Computed values

Calculations on Na4BrCl3 (Pm-3m) with r2SCAN (remark: doubtful: the differences between the cells may be largely numerical noise or rounding) yield a formation energy referenced to the Fm-3m phases of NaCl and NaBr of 8.317 meV atom⁻¹.